According to DFT-r2SCAN, an In atom (neighbours O at 1.99, 2.02, 2.07 and 2.23 Å; nearest metal Zn at 2.97 Å; 2.47 Å from the defect) at an O vacancy (charge +2; the missing O was bonded to 1 In, 1 Ga and 1 Zn; nearest metals Ga at 2.1 Å, Zn at 2.1 Å, In at 2.5 Å, Ga at 3.0 Å and Zn at 3.4 Å) in InGaZnO4 (amorphous) (remark: such values missed their lab check, which had only other elements; a learned potential made the glass) has a ¹¹⁵In quadrupolar coupling constant C_Q of 386 MHz and an asymmetry parameter of the nuclear quadrupole interaction of 0.87.